Calculated properties

When Pd₁₄SnTe in P4/mmm, no. 123 is calculated with r2SCAN, the average Bader volume of Pd is 15.5 Å³, the average Bader volume of Sn is 15.1 Å³ and the average Bader volume of Te is 17.8 Å³.
When Mg₂Te₃ in C2/c, no. 15 is calculated with r²SCAN+rVV10, the electron effective mass me* along the b direction is 0.22 m_0, the conduction-band effective mass at 3° from [101] is 0.25 m_0 and the conduction-band effective mass at 19° from [101̄] is 0.77 m_0.
When CrMg₁₄NiO₁₆ in Pmmm, no. 47 is calculated with r²SCAN+U, the bulk modulus K is 168 GPa.
We ran r2SCAN on eta-carbide-type OPt₂Zr₄ and found that its reflectance (λ = 450 nm) is 46 %, its reflectance (λ = 550 nm) is 44 %, its reflectance (λ = 633 nm) is 50 % and its reflectance (λ = 650 nm) is 49 %.
We ran r²SCAN+rVV10 on Tl2Cu2USe4 in C2/m and found that its local magnetic moment on Cu is -0.03 Bohr magnetons and its local magnetic moment on U is 2.02 Bohr magnetons.
We ran r2SCAN on HfNiPdZn in I-4m2 and found that its average Bader volume of Hf is 12.9 Å³, its average Bader volume of Ni is 14.4 Å³, its average Bader volume of Pd is 18.4 Å³ and its average Bader volume of Zn is 13.2 Å³.
We ran r²SCAN+U on CrO₁₄P₄V in P1, no. 1 and found that its bulk modulus K is 72 GPa.
We ran r²SCAN+rVV10 on ordered YTe₀.₈Se₀.₂ in I4/mmm, no. 139 and found that its unscreened plasma energy of the conduction electrons is 3.84 eV, its minimum unscreened plasma energy over polarizations is 1.17 eV, its lowest plasmon excitation energy is 15.90 eV, its localized surface plasmon resonance quality factor −ε1/ε2 at 633 nm is 0.26, its solar absorptance of an opaque sample is 50 % and its fraction of daylight transmitted by a 10-nm-thick film is 64 %.
When Bi₆O₁₂W in R3̄, no. 148 is calculated with r2SCAN, the average electron effective mass is 1.20 m_0.
When Ag₈AuIn₂ in C2/m, no. 12 is calculated with r2SCAN, the In 5p orbital occupancy per atom is 2.5 and the occupied In 5p band centre relative to EF is -3.44 eV.
We ran r2SCAN on EuPb₆Y in P4/mmm, no. 123 and found that its PDOS(EF) of europium 5d orbitals per eV per atom of Eu is 0.45, its PDOS(EF) of europium 4f orbitals per eV per atom of Eu is 0.34, its PDOS(EF) of yttrium 4d orbitals per eV per atom of Y is 0.76, its PDOS(EF) of lead 6s orbitals per eV per atom of Pb is 0.074 and its PDOS(EF) of lead 6p orbitals per eV per atom of Pb is 0.50.
We ran r2SCAN on Al₂LaPtRh in P4/nmm, no. 129 and found that its La 5d orbital occupancy per atom is 2.0, its occupied La 5d band centre relative to EF is -2.74 eV, its La 4f orbital occupancy per atom is 0.2, its occupied La 4f band centre relative to EF is -2.09 eV, its Rh 4d orbital occupancy per atom is 8.5 and its occupied Rh 4d band centre relative to EF is -2.76 eV.